First-principles data

ωB97M-V//r2SCAN+rVV10 predicts that the reaction O-H* + MoO2Br2 → O-MoO2Br* + HBr at a full inhibitor layer of acetic acid (bound by AcOH + OH* → C2H3O2* + H2O; 3.4 per nm²), less one molecule per cell, on amorphous SiO2 with 4.1 OH/nm² (1.45 nm² supercell) (remark: not checked against measurements; one patch of a glass that a learned potential made; the slab has a lower form) has an apparent barrier (transition state vs. separated reactants) of 0.13 eV, an activation barrier from the adsorbed state of 1.02 eV, a shift of the transition-state energy by the inhibitor, inhibited less uninhibited surface, each at its best site of 0.12 eV, a reaction energy with the products still adsorbed, referenced to the separated reactants of -0.30 eV and a reaction energy including product desorption, relative to the separated reactants of 0.05 eV. HSE06-D3(BJ)//r2SCAN+rVV10 gives the reaction O-[C5H13O2Si]* + MoO2Cl2 → O-MoOCl2(O[C5H13O2Si])* at a full inhibitor layer of trimethoxy(propyl)silane (bound by Si(nPr)(OMe)3 + H* → SiC5H13O2* + CH4O; 1.6 per nm²) on amorphous Ta2O5 with 4.7 OH per nm² (1.27 nm² cell) (remark: not checked against measurements; one patch of a glass that a learned potential made; the slab has a lower form) an apparent barrier (transition state vs. separated reactants) of 0.40 eV, an activation barrier from the adsorbed state of 1.49 eV and a reaction energy with the products still adsorbed, referenced to the separated reactants of -0.87 eV. optB88-vdW//r2SCAN+rVV10 gives the reaction RuO4 → RuO3* + O* at a full inhibitor layer of thiophene (bound by thiophene → C4H4S*; 2.5 per nm²), less one molecule per cell, on bare Ru(0001) slab (1.57 nm² supercell) (remark: not checked against measurements; an unconfirmed saddle; other bonds change too) an apparent barrier (transition state vs. separated reactants) of -3.73 eV and a shift of the transition-state energy by the inhibitor, inhibited less uninhibited surface, each at its best site of 0.83 eV. rev-vdW-DF2//r2SCAN+rVV10 gives the reaction Mo(MeCp)(CO)2(NO) → Mo(MeCp)(CO)(NO)* + CO (Mo(MeCp)(CO)2(NO) = dicarbonyl(methylcyclopentadienyl)(nitrosyl)molybdenum) at a full inhibitor layer of acetylacetone (enol) (bound by Hacac + NH2* → C5H7O2* + NH3; 3.4 per nm²), less one molecule per cell, on a-Si3N4 slab terminated by NH2 (4.3 nm⁻²) and NH (4.3 nm⁻²) (1.16 nm² supercell) (remark: not checked against measurements; an unconfirmed saddle; its edge-sharing tetrahedra may be unusually reactive; one patch of a glass that a learned potential made; the slab has a lower form) an apparent barrier (transition state vs. separated reactants) of 1.81 eV, an activation barrier from the adsorbed state of 2.54 eV and a shift of the transition-state energy by the inhibitor, inhibited less uninhibited surface, each at its best site of 1.28 eV. r2SCAN+rVV10 gives the reaction MoCp2H2 → MoH(C5H5)2* + H* (MoCp2H2 = bis(cyclopentadienyl)dihydridomolybdenum) at a full inhibitor layer of butanethiol (bound by BuSH → C4H9* + S* + ½ H2; 2.7 per nm²) on bare W(110) slab (1.48 nm² supercell) (remark: not checked against measurements; a spectator ligand has slipped on or left its metal; an unconfirmed saddle; the inhibitors move aside, over an unknown barrier; the top may be a constrained point on the way into the layer) an apparent barrier (transition state vs. separated reactants) of 0.17 eV, an activation barrier from the adsorbed state of 0.90 eV and a shift of the transition-state energy by the inhibitor, inhibited less uninhibited surface, each at its best site of 5.23 eV. rev-vdW-DF2//r2SCAN+rVV10 predicts that the reaction GaMe3 → C3H8Ga* + H* (by C-H scission; GaMe3 = trimethylgallium) at a full inhibitor layer of aniline (bound by aniline → C6H6N* + ½ H2; 2.6 per nm²) on bare Mo(110) slab (1.54 nm² supercell) (remark: not checked against measurements; the inhibitors move aside, over an unknown barrier) has an apparent barrier (transition state vs. separated reactants) of 1.37 eV, an activation barrier from the adsorbed state of 1.97 eV, a shift of the transition-state energy by the inhibitor, inhibited less uninhibited surface, each at its best site of 2.57 eV and a reaction energy with the products still adsorbed, referenced to the separated reactants of -0.19 eV. optB88-vdW//r2SCAN+rVV10 predicts that the reaction Mo(NtBu)2(NMe2)2 → Mo(NtBu)2(NMe2)* + NMe2* (Mo(NtBu)2(NMe2)2 = bis(tert-butylimido)bis(dimethylamido)molybdenum) at a full inhibitor layer of bis(dimethylamino)dimethylsilane (bound by SiMe2(NMe2)2 → SiC4H12N* + C2H6N*; 1.1 per nm²) on pristine (100) surface of TiN (1.78 nm² supercell) (remark: not checked against measurements) has an apparent barrier (transition state vs. separated reactants) of 0.38 eV, an activation barrier from the adsorbed state of 1.45 eV and a shift of the transition-state energy by the inhibitor, inhibited less uninhibited surface, each at its best site of 3.00 eV. optB88-vdW//r2SCAN+rVV10 predicts that the reaction triazole → C2H2N3* + H* (by N-H scission; triazole = 1,2,4-triazole) on amorphous Al2O3 with 7.2 OH/nm² (1.11 nm² supercell) (remark: r2SCAN+rVV10 missed its lab check on barriers; one patch of a glass that a learned potential made; other bonds change too; the slab has a lower form) has an apparent barrier (transition state vs. separated reactants) of -0.71 eV. r2SCAN+rVV10 gives the reaction Hf(NMe2)4 → C8H23HfN4* + H* (by C-H scission; Hf(NMe2)4 = tetrakis(dimethylamido)hafnium) at a full inhibitor layer of butylamine (bound by BuNH2 → C4H10N* + ½ H2; 6.1 per nm²), less one molecule per cell, on bare Cu(111) slab (1.48 nm² supercell) (remark: not checked against measurements) an apparent barrier (transition state vs. separated reactants) of 1.96 eV and an activation barrier from the adsorbed state of 2.60 eV. optB88-vdW//r2SCAN+rVV10 gives the reaction MoO2Cl2 → MoO2Cl* + Cl* at a full inhibitor layer of butanethiol (bound by BuSH → C4H9S* + H*; 5.1 per nm²), less one molecule per cell, on bare TiSi2(001) in the C54 phase (1.57 nm² supercell) (remark: not checked against measurements; from a constrained structure, not a true saddle; the slab has a lower form) an apparent barrier (transition state vs. separated reactants) of -2.08 eV. r2SCAN on r2SCAN+rVV10 geometries predicts that the reaction Si-O + HBr → Si-Br + H-O of one molecule with one Si-O bond in organosilicate glass (SiCOH) with CH2 as a quarter of its bridges (modelled as Si32C16O48H32) (at one 1.62 Å bond picked for a low product, with the attacked Si bonded to 4 O, and the leaving O to 2 Si at an angle of 131° to the bond) (remark: barely checked against measurements; the glass is a bond-switching model; probably about 0.2 eV too low, to judge by coupled cluster on molecules; the highest of 2 saddles) has a transition-state energy relative to the gas-phase molecule and pristine glass of 1.80 eV and a transition-state energy above the molecule's lowest state beside the bond of 1.96 eV. r2SCAN on r2SCAN+rVV10 geometries predicts that the reaction Si-C + NH3 → Si-NH2 + H-C of one molecule with one Si-C bond in a-SiCN:H (39 at.% H, Si36N22C28H54) (at one 1.96 Å Si–C linkage selected for a low-energy saddle point, target Si bonded to 1 N and 3 C, leaving C to 1 H and 3 Si, with Si–C–X angles of 102°, 111° and 121°) (remark: barely checked against measurements; the glass is a bond-switching model; probably about 0.2 eV too low, to judge by coupled cluster on molecules) has a transition-state energy relative to the gas-phase molecule and pristine glass of 0.75 eV and a transition-state energy above the molecule's lowest state beside the bond of 0.89 eV.